Simulation summary

When the (001) surface of ZnSeO4 in P2/c, no. 13 (4.8 Å thick) is calculated with DFT (PBE) (remark: doubtful: the cells may differ in a second way, such as a distortion that only some of them made, so their differences needn't come from the stated change), the ionization energy is 8.21 eV. When a two-dimensional crystal of BiSbTe3 is calculated with revPBE+D3(BJ), the ionization energy is 5.12 eV.